Calculated properties

When Ba3Th2Ge3 (P63/mcm) is calculated with r2SCAN+rVV10, the volume per atom is 32.0 Å³ per atom. When N10 Zn2 Zr7 (#12) is calculated with r2SCAN meta-GGA, the volume per atom is 13.6 Å³ per atom. When Ge2 O32 Rh1 Sb1 Sn12 (#69) is calculated with HSE06 hybrid DFT, the volume per atom is 11.6 Å³ per atom. When In3 N2 Na4 Zr4 (#156) is calculated with r2SCAN+rVV10, the volume per atom is 21.9 Å³ per atom.